First-principles data

a parallel bilayer of H-MoTe2 sliding from AbA BcB to AbA CaC stacking, under a vertical pressure of 1 GPa, sites lettered from the bottom, anions in capitals by rev-vdW-DF2 (remark: the same calculation in r2SCAN+rVV10 missed its lab check; sensitive to the choice of valence shells) => width of a shear domain wall (Frenkel-Kontorova model) 2.72 nm